DFT results

[DFT (r2SCAN)] Pt₂Sc₃Zr in #26: R at λ = 450 nm = 41 %, R at λ = 550 nm = 48 %, R at λ = 633 nm = 51 %, R at λ = 650 nm = 51 %
[r2SCAN+rVV10] I₅SiY₄ in #12: R at λ = 450 nm = 19 %, R at λ = 550 nm = 29 %, R at λ = 633 nm = 29 %, R at λ = 650 nm = 29 %
[DFT (r2SCAN)] Ca2RuGa6 in P-3m1: R at λ = 450 nm = 58 %, R at λ = 550 nm = 62 %, R at λ = 633 nm = 65 %, R at λ = 650 nm = 65 %
[DFT (r2SCAN)] LaMg₅ in #65: R at λ = 450 nm = 65 %, R at λ = 550 nm = 71 %, R at λ = 633 nm = 72 %, R at λ = 650 nm = 71 %